Simulation summary

Task: estimate the rev-vdW-DF2//r2SCAN+rVV10 result for bis(ethylcyclopentadienyl)ruthenium adsorbed on a full inhibitor layer of (diethylamino)trimethylsilane (bound by SiMe3(NEt2) + H* → SiC3H9* + C4H11N; 2.8 per nm²) on a-SiO2 (4.1 OH/nm²) (1.45 nm² cell) (remark: not checked against measurements; one patch of a glass that a learned potential made; the slab has a lower form).
Answer: molecular adsorption energy (negative if bound) -0.53 eV